Calculated properties

LiAuPbN2 [P-4m2] by PET-OMat-S (machine-learned potential) -> volume 15.6 Å³ per atom
LaYAl₂O₆ [P3̄m1, trigonal] by HSE06@PBE -> calculated smallest direct gap 5.423 eV
HfSnO₄ [P4/mmm, tetragonal] by HSE06@PBE -> calculated band gap 2.13 eV
Pb3MgO4 [P4/mmm] by LDA -> formation energy -1.38 eV per atom
AsPN2I4 [Cm] by PBE+D3(BJ) -> hole mass (harmonic mean over directions) 1.401 m_e
Ba₂SrTi₃O₉ [Pm, monoclinic], +1.6% biaxial strain in (001), no Poisson relaxation by GGA-PBE -> mean distance to the nearest neighbour 2.063 Å, shortest distance from Sr to its first shell of neighbours 2.642 Å, longest distance from Sr to its first shell of neighbours 3.090 Å
NbMo₂ReS₈ [P3m1, trigonal], -1.5% (0001) biaxial strain by HSE -> calculated band gap 0.00 eV
Sn4SeSTe2 [P2/m], on the lattice of Pb4SeSTe2 by GGA-PBEsol -> shear modulus (Hill average) 26.30 GPa, Young's modulus (Hill average) 63.79 GPa, Poisson's ratio (Hill average) 0.213, longitudinal speed of sound in a polycrystal 3.524 km/s, transverse speed of sound in a polycrystal 2.129 km/s, elastic Debye temperature 225.3 K